Computed values

SnSrK2Te4 (space group I-42m) / DFT (PBEsol) (remark: doubtful) / static dielectric constant: 12
InAuAgY3 (space group I4/mmm) / DFT (PBEsol) / formation energy: -0.6 eV/atom
TaGe2 (space group I4/mcm) / vdW-DF3-opt2 / density of states within about 0.4 eV of the Fermi level: 0.599 states/eV per atom
GeBiSe3 (space group R-3) / r2SCAN+rVV10 / volume: 28 Å³/atom
ZnHg3S2Te2 (space group Pmm2) / PET-MAD-S 1.6 (machine-learned potential) / shear modulus (Hill average): 16.52 GPa / Young's modulus (Hill average): 44.54 GPa / Poisson's ratio (Hill average): 0.348 / longitudinal speed of sound in a polycrystal: 3.153 km/s / transverse speed of sound in a polycrystal: 1.523 km/s / elastic Debye temperature: 166.4 K
Li2AuHf (space group F-43m) / DFT-LDA (remark: without LO-TO splitting) / highest zone-center phonon frequency: 407 cm-1
GaAl3NbZr (space group R3m) / HSE06 hybrid DFT / volume: 16 Å³/atom
Ga2Cs2BrCl5 (space group P1), +2% biaxial strain in the (001) plane, other dimensions held / HSE12s / computed smallest direct gap: 4.845 eV